DFT results

Q: What does PBEsol give for cubic Ba2AuAs [Fm-3m, No. 225]?
A: The polycrystalline shear modulus in the Voigt-Reuss-Hill approximation is 23.62 GPa, the Young's modulus E in the Hill approximation is 59.53 GPa, the ν_H is 0.260, the v_L (polycrystal) is 3.108 km/s, the transverse sound velocity v_t of the polycrystalline aggregate is 1.770 km/s and the Debye temperature from elastic constants is 188.3 K.

Task: estimate the DD-r2SCANH result for a neutral In interstitial in In3GaAl4N8 [Pm] (32-atom cell) (remark: doubtful).
Answer: total magnetization of the cell 0.250 μ_B and largest on-site spin moment 0.020 μ_B

Q: What does r2SCAN+rVV10 give for a (0001)-oriented rhombohedral Ir4Ni surface [R-3m, No. 166] (10.7 Å thick film)?
A: The work function is 5.61 eV.

Task: estimate the r2SCAN result for a carbon-on-nitrogen substitution in tetragonal ZnHfN2 [I-42d, No. 122] (1 out of 16).
Answer: substitution energy 3.99 eV

Task: estimate the PET-OMat-S (machine-learned potential) result for tetragonal MgLi2SiSe4 [I-42m, No. 121].
Answer: bulk modulus B 35 GPa

Q: What does r2SCAN give for a (110)-oriented orthorhombic CaMg2Cu2 surface [Cmc21, No. 36] (8.1 Å thick film)?
A: The average nearest-neighbour interatomic distance is 2.598 Å, the film thickness measured between the outermost atomic centers is 8.061 Å and the min. internuclear distance is 2.451 Å.

Q: What does r2SCAN give for SrPd2Ga [P63/mmc]?
A: The lattice parameter a is 4.376 Å, the cell length c is 10.53 Å, the density ρ is 7.041 g/cc, the average nearest-neighbour interatomic distance is 2.728 Å and the min. internuclear distance is 2.582 Å.

Q: What does PBEsol+DMFT give for orthorhombic La2CoIr5Rh4 [Immm, No. 71]?
A: The largest persistent d-electron local moment in the paramagnet is 0.891 μ_B, the maximum short-time (τ = 0) d-shell moment is 1.656 μ_B and the quasiparticle mass renormalization is 1.344.

Q: What does LDA give for a sheet of MnS2 (remark: doubtful: the moment doesn't fit the electron count, so bands are partly filled on this k-mesh)?
A: The largest on-site spin moment is 2.428 μ_B.

Q: What does PBEsol give for tetragonal Cu2InAlS4 [I-42m, No. 121]?
A: The Debye temperature from elastic constants is 331.2 K.

Task: estimate the HISS result for a (001)-oriented tetragonal CdS surface [P42/mnm, No. 136] (10.4 Å thick film).
Answer: computed minimum vertical band gap 2.954 eV
Measurements on bulk CdS (wurtzite, P63mc) find a band gap of 2.42 eV (at Γ).

Q: What does r2SCAN give for monoclinic Mo4As3P [Pm, No. 6]?
A: The E_f is -0.35 eV per atom.

Task: estimate the vdW-DF3-opt1 result for Li3Al2GaS6 [Cm].
Answer: E_f -1.24 eV per atom

Task: estimate the HSE06 result for a tin-on-silicon substitution in monoclinic Cd2Si2P3As [C2, No. 5] (x_Sn = 25%).
Answer: lattice parameter a 12.29 Å, unit-cell parameter b 5.790 Å, cell length c 5.827 Å, average nearest-neighbor distance at the 4-coordinate dopant site 2.511 Å and relative change in mean atomic volume 4.695 %

Task: estimate the BLYP result for a (110)-oriented tetragonal W3MoCr2 surface [P4/mmm, No. 123] (8.6 Å thick film) (remark: doubtful: it includes the strain energy of another functional's geometry).
Answer: surface energy σ 2.42 J/m2

Task: estimate the PBEsol result for B substituting for C (site 1 of 4) in Si2C [Cm] (1 in 12) (remark: doubtful).
Answer: substitution energy -0.70 eV